Calculated properties

| formula | system | theory | remark | result |
|---|---|---|---|---|
| protonolysis reaction MoCl4 + (CH3)3CNH2 → Mo((CH3)3CNH)Cl3 + HCl in the gas phase | - | ωB97X-D3(BJ) | - | Mo-N distance (new bond in the first product) 1.86 Å; Mo-N Mayer bond order (new bond in the first product) 1.25; Hirshfeld charge on the Mo in the first product 0.61 e; H-Cl distance (new bond in the second product) 1.28 Å; H-Cl Mayer bond order (new bond in the second product) 0.99 |
| gas-phase protolysis MoO2Br2 + (CH3)2NNH2 → MoO2(CH3N(CH3)NH)Br + HBr | - | ωB97X-D3(BJ) | - | Mo-N distance (new bond in the first product) 2.01 Å; Mo-N Mayer bond order (new bond in the first product) 1.36; Hirshfeld charge on the Mo in the first product 0.81 e; H-Br distance (new bond in the second product) 1.42 Å; H-Br Mayer bond order (new bond in the second product) 0.99 |
| gaseous Mo(NH3)⁺ | sextet, cation of: amminemolybdenum | ωB97X-D3(BJ) | - | Mo-N distance 2.235 Å |
| gas-phase reaction MoF6 + Si(NH2)4 → Mo(NHSi(NH2)3)F5 + HF | second reactant: a molecular model of an amino group; surface modeled: silicon nitride | ωB97X-D3(BJ) | - | Mo-N distance (new bond in the first product) 1.87 Å; Mo-N Mayer bond order (new bond in the first product) 1.39; Hirshfeld charge on the Mo in the first product 1.05 e; H-F distance (new bond in the second product) 0.93 Å; H-F Mayer bond order (new bond in the second product) 0.97 |
| gaseous Mo(NtBu)2Cl2 | name: bis(tert-butylimido)dichloromolybdenum | ωB97X-D3(BJ) | - | Mo-N distance (center to ligand) 1.703 Å; Mo-Cl distance (center to ligand) 2.288 Å; Cl-Mo-Cl angle 119 degrees; Cl-Mo-N angle 107 degrees; N-Mo-N angle 110 degrees |
| gaseous Mo(NH3)⁻ | sextet, anion of: amminemolybdenum | ωB97X-D3(BJ) | the ion is at best metastable | Mo-N distance 2.425 Å |
| gas-phase protolysis Mo(CH2CHCH2)Cp(CO)2 + N2H4 → Mo(NH2NH)Cp(CO)2 + CH3CHCH2 | - | ωB97X-D3(BJ) | - | Mo-N distance (new bond in the first product) 2.10 Å; Mo-N Mayer bond order (new bond in the first product) 1.41; Hirshfeld charge on the Mo in the first product 0.38 e; H-C distance (new bond in the second product) 1.10 Å; H-C Mayer bond order (new bond in the second product) 0.96 |
| gaseous Mo(NtBu)2Me2⁻ | doublet, anion of: bis(tert-butylimido)dimethylmolybdenum | ωB97X-D3(BJ) | - | Mo-N distance (center to ligand) 1.770 Å; Mo-C distance (center to ligand) 2.180 Å; C-Mo-C angle 89 degrees; smallest C-Mo-N angle 109 degrees; largest C-Mo-N angle 110 degrees; N-Mo-N angle 124 degrees |
| gaseous Mo(NtBu)H2⁻ | quartet, anion of: (tert-butylimido)dihydridomolybdenum | ωB97X-D3(BJ) | - | Mo-N distance 1.776 Å; Mo-H distance (center to ligand) 1.808 Å; H-Mo-H angle 110 degrees; H-Mo-N angle 118 degrees |
| protolytic elimination of HI from MoO2I2 + N2H4 to form MoO2(NH2NH)I in the gas phase | - | ωB97X-D3(BJ) | - | Mo-N distance (new bond in the first product) 1.96 Å; Mo-N Mayer bond order (new bond in the first product) 1.26; Hirshfeld charge on the Mo in the first product 0.81 e; H-I distance (new bond in the second product) 1.61 Å; H-I Mayer bond order (new bond in the second product) 0.99 |
| gaseous Mo(Me-amd)⁺ | quintet, cation of: (N,N'-dimethylacetamidinato)molybdenum | ωB97X-D3(BJ) | - | Mo-N distance (center to ligand) 2.040 Å; N-Mo-N angle 65 degrees |
| gas-phase reaction Mo(MeCp)(CO)2(NO) + Si(NH2)4 → Mo(NH2)(CO)2(NO) + Si(NH2)3(cyclo[C(CH3)CHCHCHCH]) | second reactant: a molecular model of an amino group; surface modeled: silicon nitride | ωB97X-D3(BJ) | - | Mo-N distance (new bond in the first product) 1.99 Å; Mo-N Mayer bond order (new bond in the first product) 0.86; Hirshfeld charge on the Mo in the first product 0.50 e; Si-C distance (new bond in the second product) 1.92 Å; Si-C Mayer bond order (new bond in the second product) 0.86; Hirshfeld charge on the Si in the second product 0.45 e |
| gas-phase reaction MoH2Cp2 + SiH3NHSiH3 → MoH(N(SiH3)2)Cp2 + H2 | second reactant: a molecular model of an imide bridge; surface modeled: silicon nitride | ωB97X-D3(BJ) | - | Mo-N distance (new bond in the first product) 2.13 Å; Mo-N Mayer bond order (new bond in the first product) 0.67; Hirshfeld charge on the Mo in the first product 0.50 e; H-H distance (new bond in the second product) 0.76 Å; H-H Mayer bond order (new bond in the second product) 1.00 |
| gaseous Mo(NtBu)2H(StBu) | - | PBE0-D3(BJ) | - | Mo-N distance (centre to ligand) 1.721 Å; Mo-H distance (centre to ligand) 1.713 Å; Mo-S distance (centre to ligand) 2.327 Å; intrinsic atomic orbital charge on the central Mo 1.11 e; Bader charge on the central Mo 2.00 e |
| the gas-phase reaction MoCl5 + Si(NH2)4 → Mo(NH2)Cl4 + SiCl(NH2)3 | second reactant: a molecular model of an amino group; surface modeled: silicon nitride | ωB97X-D3(BJ) | - | Mo-N distance (new bond in the first product) 1.86 Å; Mo-N Mayer bond order (new bond in the first product) 1.41; Hirshfeld charge on the Mo in the first product 0.70 e; Si-Cl distance (new bond in the second product) 2.07 Å; Si-Cl Mayer bond order (new bond in the second product) 1.10; Hirshfeld charge on the Si in the second product 0.44 e |
| protonolysis reaction MoCl5 + (CH3)3CNH2 → Mo((CH3)3CNH)Cl4 + HCl in the gas phase | - | ωB97X-D3(BJ) | - | Mo-N distance (new bond in the first product) 1.85 Å; Mo-N Mayer bond order (new bond in the first product) 1.37; Hirshfeld charge on the Mo in the first product 0.69 e; H-Cl distance (new bond in the second product) 1.28 Å; H-Cl Mayer bond order (new bond in the second product) 0.99 |
| gaseous Mo(NtBu)2Br⁺ | singlet, cation of: bromobis(tert-butylimido)molybdenum | ωB97X-D3(BJ) | - | Mo-N distance (center to ligand) 1.691 Å; Mo-Br distance 2.374 Å; Br-Mo-N angle 104 degrees; N-Mo-N angle 109 degrees |
| reactant complex of the gas-phase reaction Mo(N(CH3)2)4 + SiH3OH → Mo(N(CH3)2)3(OSiH3) + HN(CH3)2 | singlet; second reactant: a molecular model of a lone silanol, in its smallest model; surface modeled: silica | ωB97X-D3(BJ) | - | Mo-N distance (bond that the reaction breaks) 1.94 Å; Mo-N Mayer bond order (bond that the reaction breaks) 0.98; H-O distance (bond that the reaction breaks) 0.96 Å; H-O Mayer bond order (bond that the reaction breaks) 0.92; Mo-O distance (bond that the reaction forms) 2.32 Å; Mo-O Mayer bond order (bond that the reaction forms) 0.27 |
| product complex of the gas-phase reaction Mo(N(CH3)2)4 + HOSiH2OSiH2OH → Mo(OSiH2OSiH2OH)(N(CH3)2)3 + HN(CH3)2 | singlet; second reactant: a molecular model of a pair of neighbouring silanols; surface modeled: silica | ωB97X-D3(BJ) | - | Mo-N distance (bond that the reaction breaks) 2.48 Å; Mo-N Mayer bond order (bond that the reaction breaks) 0.25; H-O distance (bond that the reaction breaks) 2.54 Å; H-O Mayer bond order (bond that the reaction breaks) 0.00; Mo-O distance (bond that the reaction forms) 1.94 Å; Mo-O Mayer bond order (bond that the reaction forms) 0.69 |
| gaseous Mo(NtBu)2F2 | - | PBE0-D3(BJ) | - | Mo-N distance (centre to ligand) 1.716 Å; Mo-F distance (centre to ligand) 1.873 Å; intrinsic atomic orbital charge on the central Mo 1.66 e; Bader charge on the central Mo 2.50 e |
| gas-phase reaction MoOF4 + SiH3NHSiH3 → MoO(N(SiH3)2)F3 + HF | second reactant: a molecular model of an imide bridge; surface modeled: silicon nitride | ωB97X-D3(BJ) | - | Mo-N distance (new bond in the first product) 1.89 Å; Mo-N Mayer bond order (new bond in the first product) 1.11; Hirshfeld charge on the Mo in the first product 1.03 e; H-F distance (new bond in the second product) 0.93 Å; H-F Mayer bond order (new bond in the second product) 0.97 |
| homogeneous gas-phase ligand-transfer reaction MoOCl4 + SiH3N(CH3)2 → MoO(N(CH3)2)Cl3 + SiH3Cl | - | ωB97X-D3(BJ) | - | Mo-N distance (new bond in the first product) 1.86 Å; Mo-N Mayer bond order (new bond in the first product) 1.27; Hirshfeld charge on the Mo in the first product 0.80 e; Si-Cl distance (new bond in the second product) 2.05 Å; Si-Cl Mayer bond order (new bond in the second product) 1.13; Hirshfeld charge on the Si in the second product 0.34 e |
| gaseous Mo(NtBu)2Cl⁻ | singlet, anion of: bis(tert-butylimido)chloromolybdenum | ωB97X-D3(BJ) | - | Mo-N distance (center to ligand) 1.740 Å; Mo-Cl distance 2.373 Å; Cl-Mo-N angle 124 degrees; N-Mo-N angle 113 degrees |